K₂ScSe₄U (P2/m); r2SCAN+rVV10; modulus of the U atomic spin moment with SO coupling: 2.41 μ_B
F₆Hg₃Ru (P-31m); DFT (r2SCAN); modulus of the Ru atomic spin moment with SO coupling: 1.55 μ_B
IrNi₁₂Zn₃ (P4/mmm); DFT (r2SCAN); modulus of the Ir atomic spin moment with SO coupling: 0.71 μ_B; total spin magnetic moment with spin-orbit coupling: 6.84 μB per formula unit
Li₂O₇Os₂Sr (I4/mmm); DFT (r2SCAN); modulus of the Os atomic spin moment with SO coupling: 0.99 μ_B
Cs₂PuCl₆ (dicesium plutonium hexachloride) (Fm-3m); r2SCAN+rVV10; modulus of the Pu atomic spin moment with SO coupling: 3.66 μ_B
CoOs(NH₃)₆(SCN)₆ (P-1); r2SCAN+rVV10; modulus of the Os atomic spin moment with SO coupling: 0.49 μ_B; total spin magnetic moment with spin-orbit coupling: 0.93 μB per formula unit
TiNbAu (P21/m); DFT (r2SCAN); modulus of the Ti atomic spin moment with SO coupling: 0.54 μ_B
Bi₂CdCoO₆ (P1); r2SCAN+U; modulus of the Co atomic spin moment with SO coupling: 2.61 μ_B
Pt₂RhV (P4/mmm); DFT (r2SCAN); modulus of the V atomic spin moment with SO coupling: 1.36 μ_B; modulus of the Rh atomic spin moment with SO coupling: 0.45 μ_B; modulus of the Pt atomic spin moment with SO coupling: 0.17 μ_B; total spin magnetic moment with spin-orbit coupling: 0.69 μB per formula unit
K₃O₆Ra₂U (C2/m); r2SCAN+U; modulus of the U atomic spin moment with SO coupling: 0.85 μ_B; total spin magnetic moment with spin-orbit coupling: 0.95 μB per formula unit
CaPu(BO3)2 (R-3); r2SCAN+U; modulus of the Pu atomic spin moment with SO coupling: 3.44 μ_B; total spin magnetic moment with spin-orbit coupling: 3.85 μB per formula unit
Cs2AuI4 (P4/mmm); r2SCAN+rVV10; modulus of the Au atomic spin moment with SO coupling: 0.23 μ_B